First-principles data

At the HSE06 level, NaLi₃(SO₄)₂ (space group R-3m) shows a calculated band gap of 7.69 eV.